Calculated properties

The etch step (*Si)GeH2Cl + HF(g) → *SiH + GeH2ClF(g) (HF breaking the last Ge-Si back bond) on H-terminated Si(111) (one H per surface Si atom) (1.15 nm² cell) was studied in transition-state theory on HSE06-D3(BJ)//r2SCAN+rVV10 with a CCSD(T) cluster correction (remark: r2SCAN+rVV10 missed its lab check on barriers), where its base-10 logarithm of the reaction rate in s⁻¹ per unoccupied site, starting from the gaseous reactant at 1 Torr and 25 °C equals -32.4, its base-10 logarithm of the reaction rate in s⁻¹ per unoccupied site, starting from the gaseous reactant at 1 Torr and 250 °C equals -17.3, its base-10 logarithm of the reaction rate in s⁻¹ per unoccupied site, starting from the gaseous reactant at 1 Torr and 600 °C equals -9.1, its log10 k (k in s⁻¹, reaction from the adsorbed state, 25 °C) equals -26.7 and its log10 k (k in s⁻¹, reaction from the adsorbed state, 250 °C) equals -10.1.